[PBEsol+U] MgZn2O3 in No. 44, Mn replacing Zn (Mn_Zn), 10% Mn: total spin magnetic moment of the cell = 5 μB, maximum spin magnetic moment on a single atom = 4.539 μB
[GGA-PBE] Zr2HfSiO8 in No. 35, neutral Zr-site vacancy (V_Zr) (site 2 of 2), 24-atom cell: total spin magnetic moment of the cell = 3.969 μB, maximum spin magnetic moment on a single atom = 0.636 μB
[DFT-LDA] ScGe2SbTe5 in No. 156, In replacing Ge (In_Ge) (site 2 of 2), 1 in 8 (remark: doubtful): total spin magnetic moment of the cell = 0.000 μB, maximum spin magnetic moment on a single atom = 0.000 μB
[GGA-PBEsol] ordered Mg0.5Zn0.5O in No. 166, Au replacing Zn (Au_Zn), under -1.5% of biaxial strain in the (0001) plane ({111} on the underlying cubic axes), 6.25% Au: total spin magnetic moment of the cell = 1 μB, maximum spin magnetic moment on a single atom = 0.465 μB
[GGA-PBE] ordered In0.5Ga0.5AlO3 in No. 146, Pb replacing Al (Pb_Al) (site 2 of 2), 1 in 8: total spin magnetic moment of the cell = 0.926 μB, maximum spin magnetic moment on a single atom = 0.214 μB
[r²SCAN] paraelectric CDP, Si replacing P (Si_P), 1 in 4: total spin magnetic moment of the cell = 1 μB, maximum spin magnetic moment on a single atom = 0.139 μB
[SCAN] HfZrSi2O8 in I-4m2, Ga substituting for Si (site 1 of 2), 1 in 6 (remark: doubtful: the moment doesn't fit the electron count, so bands are partly filled on this k-mesh): total spin magnetic moment of the cell = 0.830 μB, maximum spin magnetic moment on a single atom = 0.087 μB
[GGA-PBEsol] InSc3N4 in Pmm2, Hg substituting for Sc (site 3 of 3), under +2% of biaxial strain in the (001) plane ({10-10} on the underlying hexagonal axes), 1 in 12 (remark: doubtful: the moment doesn't fit the electron count, so bands are partly filled on this k-mesh): total spin magnetic moment of the cell = 0.689 μB, maximum spin magnetic moment on a single atom = 0.126 μB
[TPSS] defect chalcopyrite CdGa2Se4 in I-4, Tl substituting for Cd, 1 in 5 (remark: doubtful): total spin magnetic moment of the cell = 0.925 μB
[GGA-PBEsol] Al4P3As in R3m, neutral As interstitial, 48-atom cell: total spin magnetic moment of the cell = 1 μB, maximum spin magnetic moment on a single atom = 0.228 μB
[r2SCAN+D3(BJ)-ATM] GaAlN2 in Cm, neutral Al interstitial, 36-atom cell: total spin magnetic moment of the cell = 1 μB, maximum spin magnetic moment on a single atom = 0.060 μB
[HSE] GeSi5N8 in Pm, Al substituting for Si (site 4 of 5), 1 in 10 (remark: doubtful: the k-mesh, or the interpolation on it, may be too coarse): total spin magnetic moment of the cell = 0.999 μB
[optB88-vdW] yttrium niobate in No. 13, neutral Y-site vacancy (V_Y), 24-atom cell: total spin magnetic moment of the cell = 2.999 μB, maximum spin magnetic moment on a single atom = 0.532 μB
[LAK] AlBN2 in No. 115, Pb replacing Al (Pb_Al), 1 in 8: total spin magnetic moment of the cell = 1 μB, maximum spin magnetic moment on a single atom = 0.161 μB
[GGA-PBEsol] ordered In0.5Ga0.5As in No. 156, neutral As-site vacancy (V_As) (site 3 of 6), 48-atom cell (remark: doubtful): total spin magnetic moment of the cell = 0.331 μB, maximum spin magnetic moment on a single atom = 0.018 μB
[r²SCAN] iron(II) aluminate in No. 227, Bi replacing Fe (Bi_Fe), 1 in 4: total spin magnetic moment of the cell = 3.541 μB, maximum spin magnetic moment on a single atom = 3.027 μB
[GGA-PBE] ordered Sn0.5GeSi1.5N4 in No. 6, Al replacing Si (Al_Si) (site 1 of 3), 1 in 6 (remark: doubtful: the moment doesn't fit the electron count, so bands are partly filled on this k-mesh): total spin magnetic moment of the cell = 0.759 μB, maximum spin magnetic moment on a single atom = 0.145 μB
[vdW-DF-cx] rhombohedral Al4C3 in R-3m, neutral C vacancy (6-fold site), under -1.5% of biaxial strain in the (0001) plane, 28-atom cell (remark: doubtful): total spin magnetic moment of the cell = 0.482 μB, maximum spin magnetic moment on a single atom = 0.054 μB
[HSE] ordered MoSe1.5Te0.5 in No. 156, Bi replacing Mo (Bi_Mo) (next to 6 Se), 1 in 8 (remark: doubtful): total spin magnetic moment of the cell = 1 μB, maximum spin magnetic moment on a single atom = 0.327 μB
[GGA-PBE] β-silicon nitride in No. 176, C replacing N (C_N) (site 2 of 2), 1 in 24: total spin magnetic moment of the cell = 0.999 μB, maximum spin magnetic moment on a single atom = 0.358 μB
[r²SCAN] magnesium manganite in No. 88, N replacing O (N_O), 6.25% N (remark: not the ground state): total spin magnetic moment of the cell = 31 μB, maximum spin magnetic moment on a single atom = 3.770 μB
[PBE+U] ordered Hf0.25Zr0.25Ti0.5O2 in No. 6, Sb replacing Ti (Sb_Ti) (site 2 of 2), 1 in 4: total spin magnetic moment of the cell = 1 μB, maximum spin magnetic moment on a single atom = 0.321 μB
[GGA-PBE] Al6P2NAs3 in No. 157, Er replacing Al (Er_Al) (site 1 of 3), 1 in 18: total spin magnetic moment of the cell = 2.999 μB, maximum spin magnetic moment on a single atom = 2.652 μB
[GGA-PBE] InGa2Al3N6 in Cm, neutral N vacancy (site 2 of 6), 36-atom cell: total spin magnetic moment of the cell = 1 μB, maximum spin magnetic moment on a single atom = 0.171 μB
[GGA-PBEsol] Ba2LaTaO6 in No. 12, neutral Ta self-interstitial (Ta_i), 30-atom cell (remark: doubtful): total spin magnetic moment of the cell = 3.001 μB, maximum spin magnetic moment on a single atom = 1.377 μB
[GGA-PBEsol] PbSi3C4 in No. 156, Fe replacing Si (Fe_Si) (site 3 of 3), 1 in 12: total spin magnetic moment of the cell = 2.001 μB, maximum spin magnetic moment on a single atom = 1.400 μB
[rev-vdW-DF2] graphite (carbon) in No. 194, neutral lattice vacancy (V_C) (site 2 of 2), 48-atom cell (remark: doubtful): total spin magnetic moment of the cell = 0.229 μB, maximum spin magnetic moment on a single atom = 0.041 μB
[rSCAN] tausonite (strontium titanium oxide), La replacing Sr (La_Sr), 1 in 8 (remark: doubtful): total spin magnetic moment of the cell = 0.185 μB, maximum spin magnetic moment on a single atom = 0.025 μB
[r²SCAN] Y2Zr2O7 in Fd-3m, neutral Y vacancy, 44-atom cell: total spin magnetic moment of the cell = 3 μB, maximum spin magnetic moment on a single atom = 0.211 μB
[GGA-PBEsol] ordered Na3OBr0.5Cl0.5 in No. 225, Se replacing Br (Se_Br), 1 in 4: total spin magnetic moment of the cell = 0.999 μB, maximum spin magnetic moment on a single atom = 0.138 μB
[PBE+D3(BJ)] epsilon-indium monoselenide, Ge replacing In (Ge_In) (site 2 of 2), under +1.5% of biaxial strain in the (0001) plane, 1 in 16 (remark: doubtful: the moment doesn't fit the electron count, so bands are partly filled on this k-mesh): total spin magnetic moment of the cell = 0.770 μB, maximum spin magnetic moment on a single atom = 0.074 μB
[GGA-PBEsol] ordered In0.8Al0.2As0.8Sb0.2 in No. 8, neutral Sb self-interstitial (Sb_i), 30-atom cell (remark: doubtful): total spin magnetic moment of the cell = 0.072 μB, maximum spin magnetic moment on a single atom = 0.009 μB